r²SCAN on r²SCAN+rVV10 geometries run on glassy Ga2O3, reaction Ga-O + NH3 → Ga-NH2 + H-O of one molecule with one Ga-O bond, lowest-lying among such bonds considered (remark: barely checked against measurements; a learned potential made the glass; probably about 0.2 eV too low, to judge by coupled cluster on molecules; the search is unsure in glasses with a metal; the attacked bond doesn't fully break; includes a lasting rearrangement of the glass) finished: transition-state energy (relative to the free gas and the empty glass) = 0.03 eV
transition-state theory with Eckart tunneling on ωB97M-V//ωB97X-D3(BJ) run on the gas-phase abstraction Sn(CH3)4 + Cl → Sn(CH2)(CH3)3 + HCl finished: log10 of the rate constant in cm³ molecule⁻¹ s⁻¹ (100 °C, high-pressure limit) = -9.8, log10 of the rate constant in cm³ molecule⁻¹ s⁻¹ (200 °C, high-pressure limit) = -10.0, log10 of the rate constant in cm³ molecule⁻¹ s⁻¹ (300 °C, high-pressure limit) = -10.2, log10 of the rate constant in cm³ molecule⁻¹ s⁻¹ (400 °C, high-pressure limit) = -10.3
r²SCAN ΔSCF on r²SCAN+rVV10 geometries run on α-cristobalite SiO2 (101) with silanol number α_OH = 4.9 nm⁻² (single silanols), I atom (in H2IO3Si; bonded to Si; accepting an H bond from O) of the adsorbed product of the step O-SiH2I* + O3 → O-SiHI(OOOH)* (earlier: SiH2I2 binds at O-H and loses I as HI), adsorbed at an areal density of 0.61/nm² (remark: not checked against measurements; the product may have lower forms) finished: core-level I 3d5/2 binding-energy shift (relative to I bonded to Si in gaseous SiH2I2) = -0.13 eV, initial-state part of the I 3d5/2 shift (relative to I bonded to Si in gaseous SiH2I2) = 0.38 eV, final-state (screening) part of the I 3d5/2 shift (relative to I bonded to Si in gaseous SiH2I2) = -0.51 eV
r²SCAN+rVV10 run on Li and Al co-doped wurtzite ZnO (8.33% and 8.33% of cation sites, respectively), 0 GPa, Zn40Li4Al4O48 quasirandom supercell, single configuration finished: mean Bader charge of Zn = 1.28 e
PBEsol run on hydroxylated (-111) surface of monoclinic HfO2 with 2.3 terminal OH/nm² and 2.3 bridging OH/nm², band of the O-H stretch of hydrogen-bonded OH bonded to two Hf (2 modes per cell) at the reacting site before the step O-H* + Si2Cl6 → O-Si(SiCl3)Cl2* + HCl (SiCl3 = trichlorosilyl), cell area 1.3 nm² (remark: such values missed their lab check in r2SCAN+rVV10) finished: harmonic wavenumber (intensity-weighted mean) = 2684 cm-1
LAK on r²SCAN geometries run on amorphous indium-zinc oxide (5:1 In:Zn), In atom (bonded to 5 O at 2.07 to 2.29 Å), pristine, quenched model 4 (remark: such values missed their lab check, which had only other elements; a learned potential made the glass; the sign means little, as η is near 1) finished: quadrupole coupling C_Q of ¹¹⁵In = -136 MHz
r²SCAN molecular dynamics run on rearranged form of amorphous Si3N4 with NH2 and NH, then modified (added HF: 0.9 per nm²), recoil ejection of SiF from the surface, kick along the outward normal to the group SiF as a whole, which has 3 Si-N bonds to the surface and whose Si lies 2.60 Å below the highest atom, 1.16 nm² cell at 0 K, one trajectory after a recoil of 17.08 eV, the departing fragment being the kicked atoms with any ligands that hung on them, less any that have broken away (remark: a learned potential made the glass) finished: force pulling the departing fragment back (at 88.47 fs) = 0.93 eV/Å, force pulling the departing fragment back (at 113.37 fs) = -0.64 eV/Å, force pulling the departing fragment back (at 144.12 fs) = 0.52 eV/Å, force pulling the departing fragment back (at 182.4 fs) = -3.71 eV/Å
DD-PBE0 on HSE06 geometries run on wurtzite gallium nitride, Os_Ga, charge +2, spin 1/2, about Cs symmetry, nucleus: Os with 4 N at 1.88 to 1.96 Å, part of the defect and with the most spin (remark: transition-metal guests' couplings missed their lab check; the orbital term is left out, and may be large; the isotropic part lacks core polarization) finished: axial ¹⁸⁹Os hyperfine coupling b (A∥ = a + 2b) = -68.9 MHz
HSE06-D3(BJ)//r²SCAN+rVV10 run on F-covered monoclinic HfO2(-111), 18.3 F atoms/nm², reaction Hf(acac)3* + F* + Sn(acac)2(g) → Hf(acac)4* + SnF(acac)(g) at a top Hf atom (originally bonded to 6 F; already out on the surface, 6.3 Å from its lattice site), surface: rebuilt, cell area: 1.31 nm² (remark: not checked against measurements; a state may be metastable; crowded by its periodic images; the surface has many rebuilt forms, and lower ones may exist; the surface is metastable, as it has a lower form) finished: reaction energy of the ligand's uptake = 0.48 eV
RPBE + harmonic transition-state theory run on Co in Fm-3m, He migration by the interstitial mechanism, ferromagnetic, under 1 bar of He, as if the solution stayed dilute and no compound formed (remark: not checked against measurements) finished: log10 of the permeability in atoms/(m s) (100 °C) = -48.8, log10 of the permeability in atoms/(m s) (400 °C) = -19.6, log10 of the permeability in atoms/(m s) (800 °C) = -6.0
HSE06 at r²SCAN's lattice run on zinc-blende indium phosphide in F-43m, Be_In–Se_P complex, trigonal C_3v center, charge q = 0 finished: mean distance from Be to 3 P neighbours (for the defect's Be, 64-site cell, one k-point) = 2.233 Å
r2SCAN run on amorphous gallium-zinc oxide (1:5 Ga:Zn), O atom (bonded to 4 Zn; 2.65 Å from the defect) at interstitial H (charge +1; as a hydroxyl; nearest metals Zn at 2.4 Å, Zn at 2.5 Å, Zn at 2.5 Å, Zn at 2.6 Å and Zn at 2.8 Å) (remark: not checked against measurements; a learned potential made the glass; includes a lasting rearrangement of the glass; without the cell's charged background, about 0.2 eV higher per unit of positive charge; with the core hole its sign may differ) finished: initial-state O 1s binding-energy shift (relative to its element's mean in the defect-free film) = 0.11 eV, initial-state O 1s binding-energy shift (relative to the same atom without the defect) = 0.25 eV
ωB97M-V/SMD//B3LYP-D4 run on fourth transition structure for aqueous hydrolysis of Si-O in SiF3-OSi(OH)3, as a cluster model of SiO2, 2 further explicit waters, in pure water, associative path; at this point: Si-O breaks finished: Si-O Wiberg bond order (bond to the leaving group) = 0.26, intrinsic atomic orbital charge on the central Si = 2.06 e, intrinsic atomic orbital charge on the leaving O = -0.88 e
r2SCAN run on non-crystalline In2O3, O atom (bonded to 4 In; to 3 In without the defect; 2.75 Å from the defect) at an O vacancy holding two H (charge 0; as two H on metals; the missing O was bonded to 4 In; nearest metals In at 2.0 Å, In at 2.2 Å, In at 2.3 Å, In at 2.4 Å and In at 3.3 Å) (remark: such values missed their lab check; a learned potential made the glass) finished: quadrupole coupling C_Q of ¹⁷O = 3.39 MHz, field-gradient asymmetry η = 0.11
r²SCAN+rVV10 run on a single Ru adatom on bare rutile TiO2(110), unreacted with the surface (remark: this method missed its lab check; the intact adatom is only metastable; depends on the slab's thickness) finished: binding energy against the free atom (positive if bound) = 2.57 eV
PBEsol run on clean Ir(111) surface, band of the symmetric Si-C stretch of CH3 bonded to Si (one mode per cell) at the reacting site after the step SiMe3* → SiMe2* + Me* (earlier: SiMe3(NMe2) dissociates at its bond to NMe2), cell area 1.0 nm² (remark: the product may have lower forms) finished: mean length of the stretching bonds = 1.887 Å
HSE06 on r²SCAN geometries run on extra Ni atom in ordinary-density amorphous SiO2 built by bond switching, +1 charge state, Fermi level at the middle of the gap, averaged over supercells using the most stable site in each (remark: not checked against measurements; the glass is a bond-switching model) finished: solution energy (against a free Ni atom) = -2.14 eV
LDA run on polar orthorhombic (Pca21) ZrO2 with Al on 3.12% of the cation sites and V on 3.12% of the cation sites, stress-free, one quasi-random Zr30AlVO64 cell finished: mean static permittivity (at fixed strain) = 28.3, static permittivity along the long axis a (at fixed strain) = 25.0, static permittivity along b (at fixed strain) = 29.5, static permittivity along the polar axis c (at fixed strain) = 30.3
HSE06-D3(BJ)//r²SCAN+rVV10 with a ωB97M-V cluster correction run on Si(100)-(2×1):F with one F per dimer atom, etch step (*Si)2(*SiF)SiF + HF(g) → (*Si)2SiF2 + *SiHF (HF breaking the Si-Si dimer bond; biaxially strained by +2%), 1.23 nm² surface cell (remark: not checked against measurements) finished: adsorption energy before reaction (negative if bound) = -0.35 eV
HSE06 (relaxed in HSE06) + transition-state theory with r²SCAN prefactors run on oxygen vacancy (V_O) in low-density amorphous InGaZnO4 (ρ = 5.53 g/cm³), independent structural model 3 with 168 atoms (remark: a learned potential made the glass; not checked against measurements; corrected for the glass's own relaxation) finished: log10 of the diffusivity's Arrhenius prefactor in cm²/s (charge +2, 100 to 400 °C) = -1.6
RPBE run on diffusion of the pair of substitutional Mn and a vacancy on Ru sites along the Σ3 (112)[1-10] symmetric tilt grain boundary in CsCl-type RuAl (remark: not checked against measurements) finished: segregation energy from the same defect in bulk RuAl (negative if bound) = -0.33 eV
r2SCAN run on amorphous In-Ga-Zn oxide (In:Ga:Zn = 1:3:2), Zn atom (bonded to 4 O; 3.00 Å from the defect) at interstitial H (charge -1; as a hydroxyl; nearest metals Ga at 2.3 Å, Zn at 2.5 Å, Zn at 3.0 Å, In at 3.2 Å and Zn at 3.4 Å) (remark: such values missed their lab check; a learned potential made the glass; metals trap two of the electrons, and in HSE06 such forms are almost never as stable as charge +1) finished: quadrupole coupling C_Q of ⁶⁷Zn = 21.1 MHz, field-gradient asymmetry η = 0.64
r²SCAN molecular dynamics run on molybdenum disulphide, S PKA, 2H phase, one run with a 15.7 eV PKA bonded to 3 Mo atoms, 150-atom cell at 0 K, r2SCAN+rVV10 lattice constants, PKA launched ~3° off [10-10] and 65° from the vector to a bonded neighbour, aimed 1.4 Å wide of the Mo atom 3.7 Å in front finished: number of vacant Mo sites left = 0.00, number of vacant S sites left = 1, number of atoms left out of place (interstitial, shifted or on another element's site) = 1, number of atoms that took a like atom's site = 0.00, final distance of the struck atom from its site = 4.1 Å
HSE06 on r²SCAN geometries run on amorphous In-Ga oxide (In:Ga = 2:1), In atom (bonded to 5 O; 3.22 Å from the defect) at an O vacancy (charge 0; the missing O was bonded to 3 In; nearest metals In at 1.7 Å, In at 2.0 Å, In at 2.2 Å, In at 3.2 Å and In at 3.3 Å) (remark: such values missed their lab check, which had only other elements; a learned potential made the glass) finished: quadrupole coupling C_Q of ¹¹⁵In = 423 MHz